r²SCAN+rVV10 run on CdF2(111), reaction CdH* + F* → Cd vacancy + CdHF(g) at a top Cd atom (originally bonded to 7 F), 1.50 nm² cell (remark: not checked against measurements; a state may be metastable) finished: E_des(etch product) = 3.25 eV
harmonic transition-state theory on RPBE//rev-vdW-DF2 run on reaction Pt(CH2)(CH3)(cod)* → Pt(CH3)(cod)* + CH2* on Pt(111), cod: 1,5-cyclooctadiene finished: lg(k_rev/s⁻¹) at 300 °C, site-normalised, unit coverages = 4.8
transition-state theory on RPBE//r²SCAN+rVV10 run on (2×1) Si0.5Ge0.5(100) with one hydrogen atom chemisorbed on each atom of the surface dimers, etch step (*Si)GeF3 + HF(g) + H2O(g) → *SiH + GeF4(g) + H2O(g) (HF breaking the last Ge-Si back bond, with H2O as the proton's relay; once the site has reacted with 2 HF), Ge center with bond distances of 1.73, 1.75 and 1.75 Å to F and 2.39 Å to Si before reaction, 2.39 Å bond cleaved, 1.22 nm² simulation cell (remark: r2SCAN+rVV10 missed its lab check on barriers; a lower path may exist; one random arrangement of the alloy) finished: common logarithm of the rate coefficient in s⁻¹ for crossing the barrier from the adsorbed state at 25 °C = -32.9, common logarithm of the rate coefficient in s⁻¹ for crossing the barrier from the adsorbed state at 250 °C = -14.2
LDA run on non-polar orthorhombic (Pbcn) HfO2 with N on 1.56% of the anion sites and F on 1.56% of the anion sites, stress-free, Hf32O62NF cell (remark: not checked against measurements) finished: pseudocubic short-axis length = 4.891 angstrom, length of the middle pseudocubic axis = 5.148 angstrom, longest pseudocubic lattice constant = 5.636 angstrom
RPBE on r²SCAN geometries run on bare β-Mo2N(001), recoil ejection of N from the surface, primary knock-on atom N in the topmost position, 5 N–Mo bonds to the slab, directed along the normal toward vacuum, 1.44 nm² cell, 0 K (remark: not checked against measurements) finished: energy required to fully detach neutral N without re-optimisation of any atomic positions = 7.96 eV
r²SCAN with HSE06 band edges run on HfO2 (P4_2/nmc, #137), cobalt interstitial defect (remark: a lower state may be missing; less sure for a partly filled d or f shell; the host's gap may be too narrow) finished: charge-state transition level (+6/+5) referenced to the VBM = 1.39 eV, charge-state transition level (+6/+5) under the CBM = 4.98 eV, charge-state transition level (+5/+3) referenced to the VBM = 2.07 eV, charge-state transition level (+5/+3) under the CBM = 4.29 eV, charge-state transition level (+3/+2) referenced to the VBM = 2.57 eV, charge-state transition level (+3/+2) under the CBM = 3.80 eV
harmonic transition-state theory on optB88-vdW//rev-vdW-DF2 run on reaction Ru(CH3C(CH)CHC(CH2)CH3)* → Ru* + CH3C(CH)CHC(CH2)CH3* on Ru(10-15) precovered with 13.3 O per nm², 1.35 nm² of surface per periodic cell (remark: the same calculation in rev-vdW-DF2 missed its lab check on clean surfaces' barriers; the layer rearranges into a higher form than its reference, and a lower one may exist; the search may have missed a lower arrangement of the layer) finished: base-10 logarithm of the forward reaction rate constant in s⁻¹ at 200 °C = -39.0, base-10 logarithm of the forward reaction rate constant in s⁻¹ at 300 °C = -29.9, base-10 logarithm of the forward reaction rate constant in s⁻¹ at 400 °C = -23.5, lg(k_rev/s⁻¹) at 300 °C, site-normalised, unit coverages = -23.0
r²SCAN-D4/SMD//B3LYP-D4 run on breaking of the silicon–silicon bond in SiF3-Si(SiH3)(GeH3)2 (a molecular model of SiGe) by the F⁻ ion in water, microsolvated by 3 extra waters, 1 mol/L etchant, associative route (remark: this method missed its lab check; in ωB97M-V/SMD it lies below a neighboring minimum, so is no barrier from that side) finished: TS4 Gibbs energy ΔG referenced to the separate reactants at 25 °C (transfer of hydrogen) = -13.5 kJ/mol
ωB97M-V//r²SCAN+rVV10 run on Zr(NEtMe)4 adsorbed on Ge(100)-(2×1), with one OH and one H on each dimer, and every OH on the same side of the row, coverage 0.39 per nm², intact (remark: not checked against measurements; at best metastable, as a reacted form is lower in r2SCAN+rVV10) finished: electronic adsorption energy ΔE_ads, exothermic negative = -1.35 eV
LAK on r²SCAN geometries run on a-InZnO (In:Zn = 1:2), O atom (bonded to 2 In and 2 Zn at 1.98 to 2.21 Å), quenched sample no. 6, free of defects (remark: such values missed their lab check; a learned potential made the glass; the sign means little, as η is near 1) finished: C_Q (e²qQ/h) of ¹⁷O = -2.58 MHz
r²SCAN run on an extra Ar atom in amorphous Ti37Al27C36, in one cell, at the highest saddle of the easiest endless path, with nearby atoms Ti 2.30, C 2.48, Al 2.56, Ti 2.63 Å away (remark: a learned potential made the glass) finished: Ar net atomic charge (Bader partitioning) = -0.20 e, est. partial vol. of Ar = 22.9 Å^3, maximum host-atom displacement (Al atom) = 1.60 angstrom
LAK on r²SCAN geometries run on a-InGaO (In:Ga = 2:1), O atom (bonded to 1 In and 2 Ga; to 2 In and 2 Ga without the defect; 2.00 Å from the defect) at interstitial H (charge +1; as a hydroxyl; nearest metals In at 2.5 Å, Ga at 2.6 Å, In at 2.6 Å, Ga at 2.8 Å and In at 2.8 Å) (remark: such values missed their lab check; a learned potential made the glass) finished: C_Q (e²qQ/h) of ¹⁷O = 3.21 MHz
RPBE//r²SCAN+rVV10 run on reconstructed α-cristobalite SiO2(101) with NH2, after replacing 1.2 NH2 per nm² by F, reaction NH2(surface) + HF(g) → F(surface) + NH3(g), simulation cell with a 1.63 nm² cross-section parallel to the surface (remark: not checked against measurements; the surface is metastable, as it has a lower form) finished: average reaction energy from zero to this coverage = -0.97 eV, mean ΔE_rxn from 0.6 nm⁻² up to this coverage = -1.06 eV
HSE run on zinc blende SiC, magnesium on the silicon site, 3C polytype, charge 0, spin 1, about C3v symmetry, nucleus: Si with 4 C at 1.84 to 1.89 Å, 1.84 Å from the atom with the most spin, mean of 3 alike (remark: the isotropic part lacks core polarization) finished: isotropic hyperfine constant a(²⁹Si) = 11.7 MHz, ²⁹Si anisotropic HFCC A_aniso (A∥ = A_iso + 2A_aniso) = 0.21 MHz
r²SCAN ΔSCF on r²SCAN+rVV10 geometries run on β-Si3N4(0001):F,NH (6.0 and 6.0 nm⁻²), C atom (bonded to 3 H and C; 1.6 Å above the adsorbate-free surface's top heavy atom) of intact adsorbed AlEt3, at a coverage of 0.67/nm² (remark: its lab check passed, but had no case like this; at best metastable, as a reacted form is lower) finished: C 1s BE (vs. E_vac of the adsorbate-free surface, one-point calibration to experiment) = 289.37 eV
r²SCAN+rVV10 run on HBr adsorption on the pristine WC(0001) slab with W termination, undissociated, 1.14 molecules/nm² (remark: at best metastable, as a reacted form is lower in r2SCAN+rVV10) finished: shortest Br-W bond length between adsorbate and surface = 2.76 angstrom, largest change in Br-H bond length on adsorption = 0.028 angstrom
r²SCAN run on SnO2 (P42/mnm), rutile-type structure, in tension along [001], other stresses relaxed finished: frequency of the softest non-translational phonon mode in a small supercell under 15% tensile strain (negative values denote imaginary modes) = 2.12 THz, frequency of the softest non-translational phonon mode in a small supercell under 20% tensile strain (negative values denote imaginary modes) = 0.62 THz
DD-r²SCAN run on GaP, gallium self-interstitial, total magnetic moment 1 μB for q = 0 and 0 μB for q = -1 (remark: one charge is never the lowest (negative U)) finished: charge-state transition level (0/-1) referenced to the VBM = 1.68 eV, charge-state transition level (0/-1) under the CBM = 0.68 eV
HSE run on Si vacancy containing 4 H atoms close to the interface between HfO2 and the underlying Si(001), 3.1 Å deep in Si, interface 1, top HfO2/Si(001) interface (remark: one site in one model; includes a wider rearrangement of the stack; not checked against measurements) finished: energy released on binding 4 free H atoms at constant charge 0 = 11.51 eV
r²SCAN+rVV10 run on initially bare Mo(211), after adsorbing 8.3 S per nm², 0.97 nm² cell (remark: a rebuilt layer, which a real surface needn't reach; from a provisional projection; r2SCAN+rVV10's magnetism here may be an artefact) finished: pre-modification mean ICOHP of the Mo-Mo back bonds that survive, at surface Mo that becomes bonded to 2 added S = -2.27 eV, back-bond strength as mean ICOHP after modification, intact Mo–Mo bonds of surface Mo bonded to 2 added S = -1.98 eV
r²SCAN+rVV10 run on single Pb atom adsorbed on monolayer WS2 finished: minimum adatom–S distance at the TS of the lowest-barrier hop = 3.08 angstrom, height h at the TS of the most favorable hop, above the top atom of the clean surface = 2.64 angstrom, Bader partial charge at the lowest-barrier hop's transition state = 0.27 e, Hirshfeld spin moment (absolute value) of the diffusing adatom at the top of the lowest hopping barrier = 1.45 μB
ωB97M-V/SMD//B3LYP-D4 with no outer waters run on aqueous conversion of [Fe(H3SiO4)2(H2O)4] (octahedral, quintet, ligand bound by 2 O, protonated at O ×6) to [Fe(H3SiO4)2(H2O)2] (tetrahedral, quintet, ligand bound by 2 O, protonated at O ×6), balanced by liquid water; ligand, in any protonation state: silicate (remark: not checked against measurements) finished: standard Gibbs energy change (ΔG°, 25 °C) = -3.7 kJ/mol
transition-state theory with Eckart tunneling on CCSD(T)//ωB97X-D3(BJ) run on the gas-phase protolysis B(CH3)3 + CH3SH → B(CH3)2(SCH3) + CH4 (remark: the same calculation in ωB97M-V missed its lab check on rates) finished: log₁₀[k_∞(100 °C)/(cm³ molec⁻¹ s⁻¹)] = -27.4, log₁₀[k_∞(200 °C)/(cm³ molec⁻¹ s⁻¹)] = -24.7, log₁₀[k_∞(300 °C)/(cm³ molec⁻¹ s⁻¹)] = -22.9, log₁₀[k_∞(400 °C)/(cm³ molec⁻¹ s⁻¹)] = -21.6
detailed balance with unit sticking on optB88-vdW//rev-vdW-DF2 run on atomic I adsorbed on Al/Cu-terminated θ-CuAl2(101) (remark: the same calculation in rev-vdW-DF2 missed its lab check on binding energies) finished: common logarithm of the desorption rate coefficient k_des in s⁻¹ at 200 °C = -16.0, common logarithm of the desorption rate coefficient k_des in s⁻¹ at 300 °C = -10.8, common logarithm of the desorption rate coefficient k_des in s⁻¹ at 400 °C = -7.2